DFT results

Within r²SCAN, the Nb_{In}× defect in C2 In1 Nb4 Si1 [#187] (32-atom simulation cell, with respect to the elemental phases) is found to have a formation energy E_f of 0.77 eV.
Within r²SCAN, the V_{Mg}× defect in Mg2 Pt9 Zr1 [#123] (24-atom simulation cell, with respect to the elemental phases) is found to have a formation energy E_f of 3.42 eV.
Within MACE-MPA-0 (machine-learned potential), the Hf_{Pb}× defect in Hf1 Pb1 S4 Tl2 [#15] (32-atom simulation cell, with respect to the elemental phases) is found to have a formation energy E_f of -0.82 eV.
The Ag_{Al}× defect (next to 8 Al and 4 Ti) in Ag1 Al9 Cu1 Ti1 [#99] (24-atom simulation cell, with respect to the elemental phases) was studied in HSE06 (remark: doubtful: it includes the strain energy of another functional's geometry), where its formation energy E_f equals 0.71 eV.